formula & system & method & result \\
\hline
gaseous [Zn(iBu)2]2 & - & PBE0-D3(BJ) & permanent dipole moment 0.40 D; E_HOMO -6.59 eV; calculated HOMO–LUMO gap 6.14 eV; vibrational zero-point energy 1271.3 kJ/mol; standard molar entropy at 298 K 757 J/(mol K); harmonic vibrational frequency of the most intense IR band 3113 cm^-1 \\
an isolated pair of neutral Y and I atoms & lowest electronic state found, positive if the I end is positive & scalar-relativistic r2SCAN & dipole moment at a separation of 1.4 Å 1.05 D; dipole moment at a separation of 1.5 Å -0.44 D; dipole moment at a separation of 1.6 Å -1.33 D; dipole moment at a separation of 1.8 Å -1.94 D; dipole moment at a separation of 2 Å -1.70 D; dipole moment at a separation of 2.2 Å -1.44 D \\
isolated neutral Sr–Ta atom pair & μ < 0 if Ta is δ−, lowest-energy electronic solution found & scalar-relativistic r2SCAN & dipole moment at a separation of 0.8 Å -1.54 D; dipole moment at a separation of 0.9 Å -0.66 D; dipole moment at a separation of 1 Å -0.81 D; dipole moment at a separation of 1.1 Å -0.55 D; dipole moment at a separation of 1.2 Å -0.40 D; dipole moment at a separation of 1.3 Å -0.49 D \\
isolated neutral Be–Re atom pair & μ < 0 if Re is δ−, lowest-energy electronic solution found & scalar-relativistic r2SCAN & dipole moment at a separation of 0.15 Å 0.35 D; dipole moment at a separation of 0.2 Å 0.42 D; dipole moment at a separation of 0.25 Å 0.90 D; dipole moment at a separation of 0.3 Å 1.11 D; dipole moment at a separation of 0.35 Å 1.29 D; dipole moment at a separation of 0.4 Å 1.42 D \\